Computed values

Ca3Cu4Zn2 in #12 | r2SCAN | ⟨V_Bader⟩(Ca) 14.3 Å3 | ⟨V_Bader⟩(Cu) 22.7 Å3 | ⟨V_Bader⟩(Zn) 21.6 Å3
Na3YbTa4O12 in Pm | r2SCAN | ⟨V_Bader⟩(Na) 8.1 Å3 | ⟨V_Bader⟩(Yb) 13.5 Å3 | ⟨V_Bader⟩(Ta) 9.3 Å3 | ⟨V_Bader⟩(O) 13.5 Å3
Mn3GaC2 in P63/mmc | r2SCAN | ⟨V_Bader⟩(Mn) 9.0 Å3 | ⟨V_Bader⟩(Ga) 16.6 Å3 | ⟨V_Bader⟩(C) 9.6 Å3
Rh5Ru3 in #25 | r2SCAN | ⟨V_Bader⟩(Ru) 13.4 Å3 | ⟨V_Bader⟩(Rh) 13.8 Å3
Ge2Ni4Zr3 in #189 | r2SCAN | ⟨V_Bader⟩(Zr) 13.8 Å3 | ⟨V_Bader⟩(Ni) 14.0 Å3 | ⟨V_Bader⟩(Ge) 19.7 Å3
Sc2TiNiCu2Al3 in Amm2 | r2SCAN | ⟨V_Bader⟩(Sc) 11.1 Å3 | ⟨V_Bader⟩(Ti) 11.5 Å3 | ⟨V_Bader⟩(Ni) 25.2 Å3 | ⟨V_Bader⟩(Cu) 22.8 Å3 | ⟨V_Bader⟩(Al) 11.9 Å3
AgGa7Mg2 in #115 | r2SCAN | ⟨V_Bader⟩(Mg) 8.8 Å3 | ⟨V_Bader⟩(Ag) 21.3 Å3 | ⟨V_Bader⟩(Ga) 21.5 Å3
As2CuLa2O2Pt in #115 | r2SCAN | ⟨V_Bader⟩(La) 19.6 Å3 | ⟨V_Bader⟩(Pt) 22.0 Å3 | ⟨V_Bader⟩(Cu) 13.3 Å3 | ⟨V_Bader⟩(As) 22.7 Å3 | ⟨V_Bader⟩(O) 13.6 Å3